formula & system & theory & remark & result \\
\hline
layered hexagonal GaN alloyed with Gd (33.3% of the cation sublattice), flat layers imposed & wz (0001) in-plane lattice, ε$_∥$ = +3%, 1 SQS, Ga$_{32}$Gd$_{16}$N$_{48}$ & r2SCAN+rVV10 & - & mean Bader charge of Ga 1.61 e; mean Bader charge of Gd 1.89 e; mean Bader charge of N -1.71 e \\
layered hexagonal GaN alloyed with Mg and Ge (16.7% and 16.7% of the cation sublattice, respectively), flat layers imposed & 0 GPa, Ga$_{32}$Mg$_8$Ge$_8$N$_{48}$ quasirandom supercell, single configuration & r2SCAN+rVV10 & - & mean Bader charge of Ga 1.70 e; mean Bader charge of Mg 1.71 e; mean Bader charge of Ge 2.09 e; mean Bader charge of N -1.77 e \\
layered hexagonal GaN alloyed with Cr (8.33% of the cation sublattice), flat layers imposed & 0 GPa, Ga$_{44}$Cr$_4$N$_{48}$ quasirandom supercell, single configuration & r2SCAN+rVV10 & - & mean Bader charge of Ga 1.71 e; mean Bader charge of Cr 1.62 e; mean Bader charge of N -1.70 e \\
Li/Si co-doped zinc-blende GaN (2.08% Li and 4.17% Si, as fractions of cation sites) & 0 GPa, Ga$_{45}$Si$_2$LiN$_{48}$ quasirandom supercell, single configuration & r2SCAN+rVV10 & - & mean Bader charge of Ga 1.65 e; mean Bader charge of Li 0.87 e; mean Bader charge of Si 3.13 e; mean Bader charge of N -1.70 e \\
iron-doped zinc blende GaN, 8.33 at.% on the cation sublattice & 0 GPa, Ga$_{44}$Fe$_4$N$_{48}$ quasirandom supercell, single configuration & r2SCAN+rVV10 & an electronic state is unsure & mean Bader charge of Ga 1.65 e; mean Bader charge of Fe 1.53 e; mean Bader charge of N -1.64 e \\